4H-carborundum, complex formed by a silicon antisite on the carbon site and a carbon antisite on the silicon site, 4H polytype, charge +1, Cs symmetry by RPBE at r2SCAN's lattice → average distance between the defect C atom and 3 neighboring C atoms (96-site supercell, single k-point) 1.644 Å, d(Si–C) at the defect (96-atom host supercell, 1 k-point) 1.850 Å